Calculated properties

| Compound | Space group | Case | measured | Method | Result |
|---|---|---|---|---|---|
| Zr6AlSiC4 | P-6m2 | - | - | GGA-PBE | calculated density 5.761 g/cc; nearest-neighbor distance averaged over all atoms 2.404 Å; lattice constant a 3.341 Å; unit-cell edge length c 19.40 Å; avg. 1NN shell distance (Zr site) 2.329 Å |
| ordered WS1.25Se0.75 | Cm | - | - | PBE+D3(BJ) | calculated density 8.565 g/cc; nearest-neighbor distance averaged over all atoms 2.439 Å; lattice constant a 25.38 Å; b-axis lattice constant 3.200 Å; unit-cell edge length c 5.540 Å; conventional unit cell angle β 102.6 deg |
| HfSiGe2 | P3m1 | - | - | GGA-PBE | calculated density 5.720 g/cc; nearest-neighbor distance averaged over all atoms 2.491 Å; lattice constant a 4.070 Å; unit-cell edge length c 7.118 Å; average distance from the Hf site to its 4 nearest neighbors 2.646 Å |
| silver titanium sulfide (Ag4TiS4) | I-42m | - | - | GGA-PBEsol | calculated density 5.345 g/cc; nearest-neighbor distance averaged over all atoms 2.400 Å; lattice constant a 5.905 Å; unit-cell edge length c 10.83 Å; average distance from the Ag site to its 4 nearest neighbors 2.507 Å |
| TaO2H | P4/mmm | - | - | GGA-PBE | calculated density 6.168 g/cc; nearest-neighbor distance averaged over all atoms 1.925 Å; lattice constant a 3.885 Å; unit-cell edge length c 3.817 Å; average distance from the H site to its 2 nearest neighbors 1.908 Å |
| LN (LiNbO3) | R3m | - | LiNbO3 (trigonal 3m, R3c): density 4.64 g/cm³ (single crystal) | GGA-PBE | calculated density 3.862 g/cc; nearest-neighbor distance averaged over all atoms 1.899 Å; lattice constant a 5.558 Å; unit-cell edge length c 7.129 Å; average distance from the Li site to its 12 nearest neighbors 2.768 Å |
| GdGa2AlO6 | Cm | - | - | GGA-PBEsol | calculated density 5.871 g/cc; nearest-neighbor distance averaged over all atoms 1.872 Å; lattice constant a 12.63 Å; b-axis lattice constant 3.194 Å; unit-cell edge length c 6.018 Å; conventional unit cell angle β 102.0 deg |
| lutetium gallium aluminum oxide (LuGa2AlO6) | Cm | at 3 GPa | - | GGA-PBE | calculated density 6.177 g/cc; nearest-neighbor distance averaged over all atoms 1.879 Å; average distance from the Lu site to its 6 nearest neighbors 2.213 Å |
| alpha-SnO | P4/nmm | - | density 6.45 g/cm³ (tP4), a = 3.804, c = 4.826 Å (tetragonal PbO (B10) type) | r2SCAN+D3(BJ) | calculated density 6.497 g/cc; nearest-neighbor distance averaged over all atoms 2.221 Å; lattice constant a 3.800 Å; unit-cell edge length c 4.768 Å; average distance from the Sn site to its 4 nearest neighbors 2.221 Å |
| CuHfTiBi3 | Pmm2 | - | - | GGA-PBEsol | calculated density 11.60 g/cc; nearest-neighbor distance averaged over all atoms 2.884 Å; lattice constant a 3.871 Å; b-axis lattice constant 3.990 Å; unit-cell edge length c 8.500 Å; avg. 1NN shell distance (Bi site) 2.912 Å |
| Fe2Pd3 | I4/mmm | - | - | GGA-PBE | calculated density 9.900 g/cc; nearest-neighbor distance averaged over all atoms 2.608 Å; lattice constant a 3.174 Å; unit-cell edge length c 14.35 Å; avg. 1NN shell distance (Pd site) 2.813 Å |
| Ni-Mn-In compound Ni2MnIn | P42/mmc | - | - | GGA-PBE | calculated density 8.467 g/cc; nearest-neighbor distance averaged over all atoms 2.579 Å; lattice constant a 6.161 Å; unit-cell edge length c 5.933 Å |
| HgMn5Se2Te4 | P3m1 | - | - | GGA-PBEsol | calculated density 5.427 g/cc; nearest-neighbor distance averaged over all atoms 2.614 Å; lattice constant a 4.357 Å; unit-cell edge length c 21.29 Å; average distance from the Mn site to its 4 nearest neighbors 2.659 Å |
| C15 HfCo2 | Fd-3m | +3% uniaxial strain along [001] | - | GGA-PBE | calculated density 11.89 g/cc; nearest-neighbor distance averaged over all atoms 2.557 Å; shortest Hf nearest-neighbour distance 2.842 Å; longest Hf–X distance (X = first-shell neighbor) 2.997 Å; avg. transverse strain εT -0.908 % |
| scandium yttrium aluminum nitride (Sc3YAlN5) | R3m | - | - | GGA-PBE | calculated density 4.624 g/cc; nearest-neighbor distance averaged over all atoms 2.240 Å; lattice constant a 3.199 Å; unit-cell edge length c 38.99 Å; average distance from the Y site to its 6 nearest neighbors 2.362 Å |
| NbTa2SbO10 | Amm2 | - | - | GGA-PBE | calculated density 4.988 g/cc; nearest-neighbor distance averaged over all atoms 1.883 Å; lattice constant a 7.193 Å; b-axis lattice constant 7.160 Å; unit-cell edge length c 9.522 Å; average distance from the Sb site to its 3 nearest neighbors 1.911 Å |
| GeSb7 | R3m | - | - | GGA-PBE | calculated density 6.239 g/cc; nearest-neighbor distance averaged over all atoms 2.859 Å; lattice constant a 8.512 Å; unit-cell edge length c 11.77 Å; average distance from the Ge site to its 6 nearest neighbors 3.153 Å |
| Ge2Ga2Se5 | P-3m1 | - | - | rev-vdW-DF2 | calculated density 5.638 g/cc; nearest-neighbor distance averaged over all atoms 2.655 Å; lattice constant a 3.839 Å; unit-cell edge length c 15.69 Å; avg. 1NN shell distance (Se site) 2.729 Å |
| In | I4/mmm | at 1 GPa | In (distorted ccp, I4/mmm) at ambient pressure: density 7.31 g/cm³ | GGA-PBE | calculated density 7.112 g/cc; nearest-neighbor distance averaged over all atoms 3.328 Å; relative volume variation -2.564 % |
| vanadium iron silicide (V3FeSi4) | R3 | - | - | GGA-PBEsol | calculated density 5.385 g/cc; nearest-neighbor distance averaged over all atoms 2.348 Å; lattice constant a 6.561 Å; unit-cell edge length c 7.966 Å; average distance from the V site to its 13 nearest neighbors 2.647 Å |
| potassium gold niobium oxide (K2AuNbO4) | P-6m2 | - | - | GGA-PBE | calculated density 5.028 g/cc; nearest-neighbor distance averaged over all atoms 2.146 Å; lattice constant a 3.706 Å; unit-cell edge length c 12.00 Å; average distance from the K site to its 3 nearest neighbors 2.572 Å |
| α-Zr | P63/mmc | - | density 6.5 g/cm³ (α, hcp, 298 K), a = 3.23, c = 5.13 Å (hexagonal) | GGA-PBEsol | calculated density 6.739 g/cc; nearest-neighbor distance averaged over all atoms 3.151 Å; lattice constant a 3.185 Å; unit-cell edge length c 5.119 Å; average distance from the Zr site to its 12 nearest neighbors 3.168 Å |
| beryllium sulphate (BeSO4) | F-43m | - | BeSO4 (tetragonal, I-4): density 2.443 g/cm³ | r²SCAN | calculated density 1.971 g/cc; nearest-neighbor distance averaged over all atoms 1.482 Å; lattice constant a 7.074 Å; average distance from the Be site to its 4 nearest neighbors 1.606 Å |
| Ag-Ni-Pd-Sn compound AgNiPdSn | Amm2 | - | - | GGA-PBEsol | calculated density 10.52 g/cc; nearest-neighbor distance averaged over all atoms 2.646 Å; lattice constant a 4.313 Å; b-axis lattice constant 6.622 Å; unit-cell edge length c 8.662 Å; average distance from the Ni site to its 12 nearest neighbors 2.818 Å |